Computed values

With r2SCAN, we obtain for SrMg2P2 (space group P-3m1) a me* of 0.41 m_e.
With r²SCAN+D4, we obtain for BiBr3 (bismuth tribromide) (space group Cmcm) a me* of 0.46 m_e.
With r²SCAN+rVV10, we obtain for CuTeSCl (space group P21/c) a me* of 1.12 m_e.
With r²SCAN+D4, we obtain for HgXe3 (space group P63/mmc) a me* of 1.01 m_e.
With r2SCAN, we obtain for RaSrHfSnO6 (space group Pmmm) a me* of 0.36 m_e.
With r²SCAN+rVV10, we obtain for CuPt-ordered In0.5Ga0.5P (space group R3m) a me* of 0.13 m_e. When In0.5Ga0.5P (partially ordered, R3m) is measured, the electron mass is 0.08 m_e (film, from linear shift of interface free-electron to acceptor line in GaAs/In0.5Ga0.5P heterostructure, magneto-photoluminescence).
Calculations on Cu2HgI4 (space group I-4) with r²SCAN+D4 yield a me* of 0.28 m_e.
With r2SCAN, we obtain for ordered MgGa1.5Al0.5N2 (space group P3m1) a me* of 0.48 m_e.